We ran PBE0-D3(BJ)//ωB97X-D3(BJ) on the gas-phase dissociative ionization e⁻ + AuMe3(PMe3) → AuMe2(PMe3)⁺ + CH3 + 2 e⁻ (remark: not checked against measurements) and found that its thermodynamic threshold (T = 0 K) is 8.18 eV. When Ir2 Lu5 (C2/c) (r2SCAN-optimized geometry with lattice parameters b < c < a) is calculated with HSE06, the average carrier speed at the Fermi level is 2.75 ×10⁵ m/s. When a Ga atom (with a share of the trapped electrons; neighbours O at 1.83, 1.89 and 1.90 Å; nearest metal Zn at 2.60 Å; 1.55 Å from the defect) at an O vacancy (charge 0; the missing O was bonded to 1 Ga and 2 Zn; nearest metals Ga at 1.6 Å, Zn at 1.6 Å, Zn at 1.7 Å, Zn at 3.2 Å and Ga at 3.3 Å) in amorphous gallium zinc oxide with an atomic Ga:Zn ratio of 1:5 is calculated with LAK on r²SCAN geometries (remark: such values missed their lab check; a learned potential made the glass), the NQCC C_Q for Ga-71 is -15.4 MHz and the quadrupolar asymmetry parameter η_Q is 0.04. We ran LDA on antipolar orthorhombic (Pbca) ZrO₂ doped with 12.5 cat.% Ge (no applied stress, one SQS realization with cell contents Zr₂₈Ge₄O₆₄) (remark: not checked against measurements; the monoclinic phase is strongly distorted) and found that its total energy relative to monoclinic is 51.2 meV per formula unit. When an O atom (bonded to 1 Mg at 1.91 Å and 2 Hf at 2.00 to 2.04 Å; bonded to the added Mg; 4.2 Å into the amorphous HfO2 from the electrode's outer plane) at Mg on Hf's site (3.1 Å into the amorphous HfO2 from the electrode's outer plane) in a stack of sandwich of non-crystalline HfO₂ between TiN(001) slabs (oxygen content raised by 5.2 atoms per nm²) is calculated with PBEsol ΔSCF on r²SCAN geometries (remark: atoms' shifts narrowly missed their lab check; one small model of the interface; the stack has a lower, rebuilt form; the oxide's binding energies are probably too high), the E_B(O 1s) relative to E_F, calibrated to one measured peak is 529.33 eV. When the Pt interstitial in wurtzite gallium nitride (P6₃mc) (total magnetic moment 0 μB for q = +4 and 1 μB for q = +3) is calculated with DD-r²SCAN (remark: one charge is never the lowest (negative U); the carrier changes its orbital on the way; from an extrapolated curve; such barriers missed their lab check, and real ones can be far lower), the ΔE_b for electron capture, q = +4 (classical, from potential energy curves along the configuration coordinate) is 1.78 eV. When GaN (wurtzite), Mg content 8.33% and Zr content 8.33% of cation sites ((0001) thin film under -2% biaxial strain, one quasirandom Ga₄₀Mg₄Zr₄N₄₈ supercell) is calculated with LDA (remark: not checked against measurements), the stiffened longitudinal acoustic velocity along c is 7.84 km s⁻¹. We ran B2GP-PLYP-D3(BJ)//ωB97X-D3(BJ) on the gas-phase dissociative ionization e⁻ + CH2=CMeCOOMe → CH3OCO⁺ + CH3CCH2 + 2 e⁻ (parent molecule: methyl methacrylate) (remark: this method's mean absolute error is over its lab check's limit) and found that its thermodynamic threshold (T = 0 K) is 11.59 eV. We ran ωB97X-D3(BJ) on gaseous InH(OH)2⁺ (doublet, rearranged, cation of: hydridodihydroxoindium) and found that its In partial atomic charge (Hirshfeld) is 0.87 e and its Hirshfeld spin on In is 0.71. We ran r²SCAN+rVV10 on SiMe3(NMe2) adsorbed on Si0.5Ge0.5(100)-(2×1), with one H on each dimer atom (not dissociated, surface concentration 0.82E14 cm-2) (remark: one random arrangement of the alloy) and found that its E_def(surface) is 0.00 eV, its adsorbate deformation energy is 0.02 eV, its adsorbate-surface interaction energy relative to the deformed fragments is -0.49 eV and its E_c^nl contribution to E_ads is -0.35 eV. We ran r²SCAN-D4//ωB97X-D3(BJ) on the gas-phase dissociation SnMe(SiH3) → SnMe + SiH3 (remark: not checked against measurements) and found that its bond strength (BDE, 0 K) is 2.05 eV. When the gas-phase electron-impact dissociative ionization Co(O₂CH)₂ + e⁻ → O₂CH⁺ (rearranged) + Co(O₂CH) + 2e⁻ is calculated with ωB97M-V//ωB97X-D3(BJ) (remark: not checked against measurements), the thermodynamic threshold (T = 0 K) is 12.30 eV. We ran rev-vdW-DF2 on the elementary step Al(CH₃)₂F* → Al(CH₃)F* + CH₃* on IrAl(110) with mixed Al/Ir termination (remark: this method puts whole depositions too far uphill) and found that its ΔE of reaction with adsorbates at infinite separation is -0.20 eV. When the gas-phase ion-pair formation e⁻ + RhCl2(NH2) → RhCl(NH2)⁺ + Cl⁻ + e⁻ is calculated with CCSD(T)//ωB97X-D3(BJ) (remark: not checked against measurements; some of this molecule's thresholds have a large triples correction; a ground state's spin is unsure), the thermodynamic threshold (T = 0 K) is 8.12 eV. We ran PBE0-D3(BJ) on gaseous SiH2(SMe2) and found that its electric dipole moment is 4.70 D, its energy of the highest-lying occupied molecular orbital is -5.59 eV, its theoretical HOMO–LUMO gap is 5.12 eV, its zero-point energy (ZPE) is 242.6 kJ/mol, its S° at T = 298 K is 349 J/(mol K) and its strongest infrared absorption peak, harmonic wavenumber is 1988 1/cm. We ran transition-state theory on ωB97M-V//r²SCAN+rVV10 on the reaction O-[C6H15Si]* + MoO2Cl2 → O-MoOCl2(O[C6H15Si])* at a full inhibitor layer of butyl(dimethylamino)dimethylsilane (bound by SiMe2(nBu)(NMe2) + H* → SiC6H15* + C2H7N; 2.1 per nm²), less one molecule per cell, on amorphous SiO2 with 4.1 OH per nm² (1.45 nm² cell, gas at 10 Pa) (remark: not checked against measurements; an unconfirmed saddle; one patch of a glass that a learned potential made; the slab has a lower form; with estimated vibrations) and found that its log10 of the first-order rate constant for reaction of the adsorbed species, in s⁻¹, at 400 °C is 0.7.